Q: What does PBE give for hexagonal Nb3S4 (21-30) (space group P63/m)?
A: The specific surface energy is 0.83 J/m^2.

Q: What does PBE give for orthorhombic Ba7Ag4Ge6 (010) (space group Cmmm)?
A: The specific surface energy is 0.23 J/m^2.

Q: What does r²SCAN+rVV10 give for tetragonal Cs2PdI2Cl4 (110) (space group I4/mmm)?
A: The specific surface energy is 0.28 J/m^2.

Q: What does r²SCAN give for B2 RhBe (310)?
A: The specific surface energy is 2.53 J/m^2.